DFT results

1. HfTiCu [I4mm]: MS2 density of states within about 0.2 eV of the Fermi level 0.550 states/eV per atom, mean Fermi velocity 3.272 10⁵ m/s
2. tetragonal HfPtPdCu [I-4m2, tetragonal], +1.6% equibiaxial strain in (001): HSE06 density of states within about 0.2 eV of the Fermi level 0.318 states/eV per atom, mean Fermi velocity 6.549 10⁵ m/s, mean in-plane stress, positive in tension 3.096 GPa
3. monoclinic HfPbSi2CGe3 [Cm, monoclinic]: HSE06 density of states within about 0.2 eV of the Fermi level 0.068 states/eV per atom
4. cubic ZrAuCu4 [F-43m, cubic]: r2SCAN+SOC density of states within about 0.2 eV of the Fermi level 0.532 states/eV per atom
5. tetragonal Mo2PtNi [I4/mmm, tetragonal]: HISS+SOC density of states within about 0.2 eV of the Fermi level 0.662 states/eV per atom, mean Fermi velocity 3.720 10⁵ m/s
6. orthorhombic W4Mo [Fmmm, orthorhombic], +0.8% uniaxial strain parallel to [010]: r²SCAN density of states within about 0.2 eV of the Fermi level 0.440 states/eV per atom, energy relative to the unstrained cell 1.168 meV/atom, uniaxial stress, positive in tension 3.081 GPa
7. orthorhombic Sr3Ga2SnGe [Imm2, orthorhombic]: PBEsol density of states within about 0.2 eV of the Fermi level 0.305 states/eV per atom
8. tetragonal MgAg4Zn2Ga [P4/mmm, tetragonal], in the MgPd4Zn2Ga lattice: r2SCAN+SOC density of states within about 0.2 eV of the Fermi level 0.220 states/eV per atom